Computed values

| Formula | Symmetry | Functional | Computed band gap [eV] | expt. |
|---|---|---|---|---|
| Ga4AlAs5 | I-4 | HSE06@PBE | 1.4 | Al0.2Ga0.8As (alloy, F-43m): band gap 1.7 eV (film, host layers of quantum well solar cell) |